Relaxed structures from a DFT study of interstitial He at the Lomer edge dislocation in Si (Fd-3m)

They can include metastable forms and reference structures, such as a clean host or a free molecule. Learned potentials proposed many of the starting structures, and made any amorphous part.

The defect in the dipole's cell (HeSi560, charge +2), relaxed in r2SCAN:
561
Lattice="19.118 -19.3038 -1.9265 19.1181 19.3038 1.9234 0 0 15.3992" pbc="T T T"
Si 19.199 -17.249 -0.001
Si 21.212 -15.864 -0.002
Si 17.387 -15.842 -0.002
Si 15.895 -11.678 -0.003
Si 19.627 -11.737 -0.003
Si 23.467 -11.729 -0.002
Si 12.126 -11.555 -0.002
Si 25.446 -10.366 -0.002
Si 10.195 -10.288 -0.001
Si 14.052 -10.289 -0.002
Si 17.783 -10.314 -0.003
Si 21.549 -10.342 -0.003
Si 8.266 -6.467 0
Si 12.108 -6.467 -0.001
Si 15.819 -6.302 -0.003
Si 19.527 -6.187 -0.003
Si 23.396 -6.163 -0.003
Si 27.351 -6.035 -0.003
Si 31.274 -6.037 -0.002
Si 10.188 -5.23 0
Si 6.484 -5.015 0.001
Si 13.894 -5.014 -0.002
Si 17.577 -4.806 -0.003
Si 21.395 -4.8 -0.003
Si 25.289 -4.737 -0.003
Si 33.336 -4.74 -0.002
Si 29.313 -4.575 -0.003
He 29.314 -1.337 -0.003
Si 8.996 -1.236 -0.001
Si 11.376 -1.237 0
Si 5.409 -0.759 0
Si 14.966 -0.758 -0.002
Si 1.54 -0.706 0.001
Si 18.84 -0.705 -0.002
Si 22.719 -0.666 -0.003
Si 35.905 -0.667 -0.003
Si 26.66 -0.535 -0.004
Si 31.97 -0.536 -0.003
Si 18.845 -18.591 1.924
Si 17.58 -14.486 1.923
Si 21.394 -14.494 1.923
Si 19.529 -13.105 1.922
Si 23.393 -13.131 1.923
Si 15.827 -12.99 1.923
Si 10.189 -9.008 1.924
Si 14.047 -9.005 1.923
Si 17.781 -8.978 1.922
Si 21.549 -8.951 1.922
Si 25.447 -8.932 1.923
Si 29.311 -8.926 1.923
Si 8.258 -7.741 1.925
Si 12.125 -7.74 1.924
Si 15.893 -7.615 1.923
Si 19.627 -7.555 1.922
Si 23.468 -7.565 1.922
Si 27.374 -7.483 1.922
Si 10.186 -3.986 1.924
Si 6.579 -3.715 1.926
Si 13.793 -3.714 1.923
Si 17.377 -3.451 1.921
Si 21.21 -3.43 1.921
Si 25.16 -3.34 1.922
Si 33.466 -3.343 1.923
Si 8.499 -2.469 1.925
Si 11.874 -2.469 1.925
Si 4.982 -2.09 1.925
Si 15.394 -2.088 1.924
Si 19.196 -2.046 1.924
Si 23.057 -2.017 1.922
Si 35.568 -2.019 1.923
Si 27.056 -1.899 1.927
Si 31.572 -1.898 1.928
Si 7.936 1.902 1.925
Si 12.441 1.901 1.925
Si 3.937 2.026 1.925
Si 16.443 2.024 1.925
Si 20.305 2.052 1.923
Si 24.106 2.096 1.924
Si 34.522 2.099 1.923
Si 27.625 2.485 1.926
Si 31.006 2.486 1.926
Si 10.188 3.117 1.925
Si 6.04 3.349 1.924
Si 14.339 3.346 1.925
Si 18.291 3.436 1.926
Si 22.123 3.458 1.926
Si 25.704 3.726 1.926
Si 32.928 3.727 1.923
Si 29.316 4 1.925
Si 8.255 7.487 1.924
Si 12.128 7.486 1.924
Si 16.035 7.571 1.925
Si 19.876 7.562 1.925
Si 23.608 7.623 1.924
Si 27.377 7.749 1.922
Si 10.192 8.929 1.924
Si 14.055 8.935 1.924
Si 17.953 8.957 1.925
Si 21.721 8.986 1.926
Si 25.455 9.013 1.924
Si 23.677 12.999 1.925
Si 16.11 13.137 1.925
Si 19.974 13.112 1.925
Si 18.109 14.5 1.925
Si 21.923 14.494 1.925
Si 29.315 -3.14 1.951
Si 19.199 -17.249 3.848
Si 21.212 -15.864 3.847
Si 17.387 -15.842 3.848
Si 15.895 -11.677 3.848
Si 19.627 -11.737 3.847
Si 23.467 -11.729 3.847
Si 12.126 -11.554 3.849
Si 25.446 -10.366 3.847
Si 10.195 -10.287 3.849
Si 14.052 -10.289 3.849
Si 17.783 -10.314 3.847
Si 21.549 -10.342 3.847
Si 8.266 -6.467 3.85
Si 12.108 -6.466 3.849
Si 15.819 -6.302 3.847
Si 19.527 -6.187 3.846
Si 23.395 -6.164 3.847
Si 10.188 -5.23 3.85
Si 13.894 -5.013 3.848
Si 17.577 -4.806 3.847
Si 21.395 -4.8 3.847
Si 25.288 -4.738 3.847
Si 33.336 -4.741 3.848
Si 8.996 -1.236 3.849
Si 11.377 -1.237 3.85
Si 14.966 -0.758 3.848
Si 18.84 -0.705 3.848
Si 22.72 -0.666 3.847
Si 35.904 -0.667 3.847
Si 26.664 -0.545 3.847
Si 31.966 -0.546 3.848
Si 7.54 0.554 3.85
Si 12.835 0.552 3.85
Si 3.599 0.674 3.85
Si 16.781 0.672 3.85
Si 20.661 0.711 3.849
Si 24.535 0.765 3.849
Si 34.096 0.767 3.848
Si 28.125 1.243 3.845
Si 30.507 1.244 3.845
Si 10.19 4.577 3.849
Si 6.167 4.746 3.849
Si 21.924 4.813 3.85
Si 33.02 5.026 3.848
Si 29.314 5.242 3.849
Si 8.228 6.04 3.849
Si 12.152 6.039 3.849
Si 27.393 6.476 3.849
Si 31.237 6.476 3.848
Si 25.451 10.297 3.848
Si 14.057 10.369 3.849
Si 16.035 11.735 3.85
Si 23.608 11.686 3.85
Si 12.13 11.82 3.849
Si 22.117 15.85 3.85
Si 18.292 15.87 3.85
Si 20.305 17.256 3.849
Si 27.346 -6.041 3.851
Si 31.278 -6.043 3.851
Si 6.484 -5.015 3.851
Si 29.313 -4.592 3.863
Si 5.409 -0.759 3.85
Si 1.54 -0.706 3.85
Si 14.214 4.743 3.85
Si 18.107 4.806 3.85
Si 25.606 5.024 3.85
Si 16.107 6.168 3.85
Si 19.975 6.194 3.851
Si 23.681 6.311 3.851
Si 17.953 10.348 3.85
Si 21.72 10.322 3.85
Si 19.875 11.744 3.85
Si 18.844 -18.591 5.773
Si 17.58 -14.486 5.772
Si 21.394 -14.494 5.772
Si 19.529 -13.105 5.772
Si 23.392 -13.132 5.772
Si 15.826 -12.992 5.772
Si 10.189 -9.007 5.774
Si 14.047 -9.004 5.772
Si 17.782 -8.977 5.771
Si 21.549 -8.951 5.772
Si 25.446 -8.934 5.774
Si 29.311 -8.927 5.773
Si 8.258 -7.741 5.775
Si 12.125 -7.74 5.774
Si 15.894 -7.614 5.772
Si 19.627 -7.555 5.772
Si 23.468 -7.566 5.772
Si 27.372 -7.486 5.775
Si 10.186 -3.986 5.774
Si 6.579 -3.715 5.775
Si 13.793 -3.714 5.773
Si 17.378 -3.451 5.771
Si 21.211 -3.43 5.771
Si 25.164 -3.341 5.771
Si 33.463 -3.343 5.773
Si 29.315 -3.114 5.773
Si 8.499 -2.469 5.774
Si 11.874 -2.469 5.775
Si 4.982 -2.09 5.775
Si 15.395 -2.088 5.774
Si 19.197 -2.046 5.773
Si 23.059 -2.017 5.772
Si 35.566 -2.019 5.772
Si 27.061 -1.895 5.771
Si 31.567 -1.896 5.772
Si 7.936 1.902 5.774
Si 12.441 1.901 5.774
Si 3.937 2.026 5.775
Si 16.443 2.024 5.774
Si 20.305 2.052 5.773
Si 24.107 2.095 5.773
Si 34.522 2.098 5.772
Si 27.628 2.475 5.77
Si 31.003 2.476 5.771
Si 10.188 3.117 5.774
Si 6.04 3.349 5.774
Si 14.339 3.346 5.775
Si 18.291 3.436 5.775
Si 22.124 3.458 5.775
Si 25.709 3.721 5.773
Si 32.924 3.722 5.771
Si 29.316 3.993 5.771
Si 8.255 7.487 5.774
Si 12.128 7.486 5.774
Si 16.035 7.57 5.775
Si 19.875 7.562 5.775
Si 23.608 7.624 5.775
Si 27.377 7.749 5.773
Si 10.191 8.929 5.774
Si 14.055 8.935 5.774
Si 17.953 8.957 5.775
Si 21.72 8.986 5.776
Si 25.454 9.014 5.774
Si 23.676 12.999 5.774
Si 16.11 13.136 5.775
Si 19.974 13.112 5.775
Si 18.108 14.5 5.775
Si 21.922 14.494 5.775
Si 19.199 -17.249 7.698
Si 21.212 -15.864 7.697
Si 17.386 -15.842 7.697
Si 15.895 -11.677 7.696
Si 19.627 -11.737 7.697
Si 23.466 -11.731 7.697
Si 12.126 -11.554 7.696
Si 25.445 -10.368 7.697
Si 10.195 -10.287 7.698
Si 14.052 -10.289 7.697
Si 17.783 -10.314 7.696
Si 21.549 -10.342 7.697
Si 8.266 -6.467 7.699
Si 12.108 -6.466 7.699
Si 15.819 -6.302 7.697
Si 19.527 -6.187 7.696
Si 23.395 -6.163 7.697
Si 27.35 -6.035 7.697
Si 31.275 -6.037 7.697
Si 10.188 -5.23 7.699
Si 6.484 -5.015 7.7
Si 13.894 -5.013 7.698
Si 17.577 -4.806 7.697
Si 21.395 -4.8 7.697
Si 25.289 -4.738 7.696
Si 33.335 -4.74 7.698
Si 29.313 -4.573 7.697
Si 8.996 -1.236 7.699
Si 11.376 -1.237 7.7
Si 5.408 -0.759 7.7
Si 14.966 -0.758 7.698
Si 1.54 -0.706 7.7
Si 18.841 -0.705 7.697
Si 22.721 -0.666 7.696
Si 35.903 -0.667 7.697
Si 26.668 -0.546 7.696
Si 31.962 -0.547 7.696
Si 7.54 0.553 7.699
Si 12.836 0.552 7.699
Si 3.599 0.674 7.7
Si 16.781 0.672 7.7
Si 20.662 0.711 7.699
Si 24.537 0.764 7.698
Si 34.094 0.765 7.696
Si 28.126 1.244 7.696
Si 30.507 1.244 7.696
Si 10.19 4.577 7.699
Si 6.167 4.746 7.699
Si 14.214 4.743 7.7
Si 18.107 4.806 7.7
Si 21.925 4.813 7.699
Si 25.609 5.021 7.698
Si 33.018 5.023 7.695
Si 29.313 5.237 7.696
Si 8.228 6.04 7.699
Si 12.152 6.038 7.699
Si 16.108 6.168 7.7
Si 19.975 6.194 7.7
Si 23.683 6.309 7.699
Si 27.394 6.474 7.697
Si 31.235 6.474 7.696
Si 17.953 10.348 7.7
Si 21.719 10.323 7.7
Si 25.45 10.298 7.698
Si 14.058 10.367 7.701
Si 16.035 11.734 7.7
Si 19.875 11.745 7.7
Si 23.607 11.687 7.7
Si 12.132 11.817 7.702
Si 22.116 15.85 7.7
Si 18.291 15.87 7.699
Si 20.304 17.256 7.699
Si 18.845 -18.591 9.623
Si 17.58 -14.486 9.622
Si 21.394 -14.494 9.622
Si 19.529 -13.105 9.622
Si 23.393 -13.132 9.622
Si 15.827 -12.99 9.621
Si 10.189 -9.008 9.623
Si 14.047 -9.005 9.622
Si 17.781 -8.978 9.621
Si 21.549 -8.951 9.621
Si 25.446 -8.934 9.621
Si 29.311 -8.927 9.622
Si 8.258 -7.741 9.625
Si 12.125 -7.74 9.624
Si 15.893 -7.615 9.622
Si 19.626 -7.555 9.621
Si 23.468 -7.566 9.621
Si 27.372 -7.486 9.619
Si 10.186 -3.986 9.624
Si 6.579 -3.715 9.625
Si 13.793 -3.714 9.623
Si 17.378 -3.451 9.621
Si 21.211 -3.43 9.621
Si 25.163 -3.34 9.621
Si 33.463 -3.343 9.622
Si 29.315 -3.114 9.62
Si 8.499 -2.469 9.624
Si 11.874 -2.469 9.624
Si 4.982 -2.09 9.625
Si 15.395 -2.088 9.623
Si 19.197 -2.046 9.623
Si 23.059 -2.017 9.622
Si 35.566 -2.019 9.622
Si 27.061 -1.895 9.621
Si 31.567 -1.896 9.622
Si 7.936 1.902 9.624
Si 12.441 1.901 9.624
Si 3.937 2.025 9.624
Si 16.443 2.023 9.624
Si 20.305 2.052 9.623
Si 24.107 2.095 9.621
Si 34.521 2.098 9.62
Si 27.628 2.475 9.622
Si 31.003 2.476 9.622
Si 10.188 3.117 9.624
Si 6.04 3.349 9.624
Si 14.339 3.346 9.625
Si 18.291 3.436 9.625
Si 22.124 3.458 9.624
Si 25.709 3.721 9.623
Si 32.923 3.722 9.62
Si 29.316 3.994 9.621
Si 8.255 7.486 9.624
Si 12.128 7.485 9.624
Si 16.036 7.569 9.625
Si 19.876 7.562 9.625
Si 23.608 7.624 9.623
Si 27.377 7.749 9.621
Si 10.192 8.928 9.624
Si 14.056 8.933 9.624
Si 17.953 8.957 9.625
Si 21.72 8.986 9.625
Si 25.454 9.014 9.623
Si 23.676 12.999 9.624
Si 16.11 13.137 9.624
Si 19.973 13.112 9.625
Si 18.108 14.5 9.624
Si 21.922 14.494 9.624
Si 19.199 -17.249 11.548
Si 21.212 -15.864 11.547
Si 17.387 -15.842 11.547
Si 15.895 -11.678 11.546
Si 19.627 -11.737 11.547
Si 23.467 -11.729 11.547
Si 12.126 -11.555 11.547
Si 25.446 -10.366 11.547
Si 10.195 -10.288 11.548
Si 14.052 -10.289 11.548
Si 17.783 -10.314 11.546
Si 21.549 -10.342 11.547
Si 8.266 -6.467 11.549
Si 12.108 -6.467 11.548
Si 15.819 -6.302 11.546
Si 19.527 -6.187 11.546
Si 23.395 -6.163 11.546
Si 27.347 -6.041 11.543
Si 31.278 -6.043 11.543
Si 10.188 -5.23 11.549
Si 13.894 -5.014 11.548
Si 17.577 -4.806 11.547
Si 21.395 -4.8 11.546
Si 25.288 -4.738 11.546
Si 33.336 -4.741 11.547
Si 29.313 -4.592 11.531
Si 8.996 -1.236 11.549
Si 11.377 -1.237 11.549
Si 5.409 -0.759 11.55
Si 14.966 -0.758 11.548
Si 1.54 -0.706 11.55
Si 18.84 -0.705 11.547
Si 22.72 -0.666 11.546
Si 35.904 -0.667 11.547
Si 26.664 -0.545 11.544
Si 31.966 -0.545 11.545
Si 7.54 0.554 11.549
Si 12.835 0.552 11.549
Si 3.599 0.674 11.55
Si 16.781 0.672 11.55
Si 20.661 0.711 11.549
Si 24.535 0.766 11.546
Si 34.096 0.767 11.545
Si 28.125 1.244 11.547
Si 30.507 1.244 11.548
Si 10.19 4.577 11.549
Si 6.167 4.746 11.549
Si 14.214 4.743 11.55
Si 18.107 4.806 11.55
Si 21.924 4.813 11.548
Si 25.606 5.024 11.545
Si 33.02 5.026 11.543
Si 29.313 5.242 11.543
Si 8.228 6.04 11.549
Si 12.152 6.038 11.549
Si 23.681 6.312 11.548
Si 27.393 6.476 11.546
Si 31.237 6.476 11.545
Si 17.954 10.348 11.55
Si 21.72 10.322 11.55
Si 25.451 10.297 11.548
Si 14.058 10.367 11.548
Si 16.036 11.734 11.549
Si 19.875 11.744 11.55
Si 23.608 11.686 11.549
Si 12.132 11.817 11.546
Si 22.116 15.85 11.549
Si 18.291 15.87 11.549
Si 20.304 17.256 11.548
Si 6.484 -5.015 11.55
Si 16.107 6.168 11.55
Si 19.975 6.194 11.55
Si 29.315 -3.14 13.442
Si 18.845 -18.591 13.473
Si 17.58 -14.486 13.472
Si 21.394 -14.494 13.472
Si 19.529 -13.105 13.472
Si 23.393 -13.131 13.472
Si 15.827 -12.99 13.472
Si 10.189 -9.008 13.473
Si 14.047 -9.006 13.472
Si 17.781 -8.978 13.471
Si 21.549 -8.951 13.471
Si 25.447 -8.932 13.472
Si 29.311 -8.926 13.472
Si 8.258 -7.741 13.475
Si 12.125 -7.74 13.474
Si 15.893 -7.615 13.472
Si 19.627 -7.555 13.471
Si 23.468 -7.565 13.471
Si 27.374 -7.483 13.472
Si 10.186 -3.986 13.474
Si 6.579 -3.715 13.475
Si 13.793 -3.714 13.472
Si 17.377 -3.451 13.471
Si 21.209 -3.43 13.471
Si 25.16 -3.34 13.47
Si 33.466 -3.343 13.472
Si 8.499 -2.469 13.474
Si 11.874 -2.469 13.474
Si 4.982 -2.09 13.475
Si 15.394 -2.088 13.473
Si 19.196 -2.046 13.473
Si 23.057 -2.017 13.471
Si 35.568 -2.019 13.472
Si 27.056 -1.898 13.465
Si 31.572 -1.898 13.465
Si 7.936 1.902 13.474
Si 12.441 1.901 13.474
Si 3.937 2.026 13.474
Si 16.443 2.024 13.474
Si 20.305 2.052 13.473
Si 24.106 2.096 13.471
Si 34.522 2.099 13.47
Si 27.625 2.485 13.466
Si 31.006 2.487 13.466
Si 10.188 3.117 13.474
Si 6.04 3.349 13.474
Si 14.339 3.346 13.475
Si 18.291 3.436 13.475
Si 22.123 3.458 13.474
Si 25.704 3.726 13.471
Si 32.928 3.727 13.468
Si 29.316 3.999 13.468
Si 8.255 7.487 13.474
Si 12.128 7.486 13.474
Si 16.035 7.57 13.474
Si 19.876 7.562 13.475
Si 23.608 7.623 13.473
Si 27.377 7.749 13.471
Si 10.192 8.929 13.474
Si 14.055 8.935 13.474
Si 17.953 8.957 13.475
Si 21.721 8.986 13.475
Si 25.455 9.013 13.473
Si 23.676 12.999 13.474
Si 16.11 13.137 13.474
Si 19.974 13.112 13.475
Si 18.108 14.5 13.474
Si 21.923 14.494 13.474
Si 7.54 0.553 15.399
Si 12.835 0.552 15.399
Si 3.599 0.674 15.399
Si 16.781 0.672 15.399
Si 20.661 0.711 15.399
Si 24.532 0.768 15.397
Si 34.098 0.769 15.396
Si 28.118 1.267 15.396
Si 30.514 1.267 15.396
Si 10.19 4.577 15.399
Si 6.167 4.746 15.398
Si 14.214 4.743 15.4
Si 18.107 4.806 15.4
Si 21.925 4.813 15.399
Si 25.607 5.023 15.397
Si 33.019 5.025 15.395
Si 29.313 5.24 15.396
Si 8.228 6.04 15.399
Si 12.152 6.039 15.399
Si 16.107 6.168 15.4
Si 19.975 6.194 15.4
Si 23.682 6.311 15.399
Si 27.394 6.475 15.397
Si 31.236 6.476 15.396
Si 17.953 10.348 15.399
Si 21.72 10.322 15.4
Si 25.451 10.297 15.398
Si 14.057 10.369 15.399
Si 16.035 11.735 15.399
Si 19.875 11.744 15.399
Si 23.608 11.686 15.399
Si 12.13 11.82 15.399
Si 22.117 15.85 15.399
Si 18.292 15.87 15.399
Si 20.305 17.256 15.398
